Cd2MnTe3 in P63mc / SOGGA (remark: not the ground state) / harmonic mean of the directional hole effective masses 0.190 m_0 / largest on-site spin moment 4.256 μ_B